DFT results

1. GeTe₄Zr (space group Cmc2₁, no. 36): vdW-DF-cx formation energy -0.5 eV/atom
2. Al₃MnYZr (space group P6₃mc, no. 186): r²SCAN formation energy -0.5 eV/atom